| formula | case | theory | remark | pressure derivative of the migration barrier, dE_m/dP [Å^3] | dE_m/dε for in-plane biaxial strain, (001) plane (ε > 0 in tension) [meV/%] | lower limit over orientations of the slope of hopping barrier versus tensile strain, uniaxial loading along [100] [meV/%] | maximum strain derivative of the migration barrier over orientations, uniaxial stress along [100] (tensile strain positive) [meV/%] |
|---|---|---|---|---|---|---|---|
| rhombohedral lanthanum aluminum oxide | antimony interstitial migration, path: the lowest for long-range travel, charge +3 | HSE06 | rough, as the host's stress is far from linear; a rival form or path lies close; an unconfirmed saddle; not checked against measurements | 6.2 | -130 | -89 | 44 |